DFT results

1. the reaction cyclo[C(O)CCH2CHCHCCHCH]* → cyclo[C(O)CCHCHCHCCHCH]* + H* on Rh(100): RPBE//rev-vdW-DF2 (remark: not checked against measurements) reaction energy with each species adsorbed separately 0.05 eV
2. H₂(a) → 2 H(a) over Ir(211) predosed with H to 9.1 atoms/nm², simulation cell of 1.09 nm² in the surface plane: optB88-vdW//rev-vdW-DF2 (remark: not checked against measurements) reaction energy with each species adsorbed separately -0.66 eV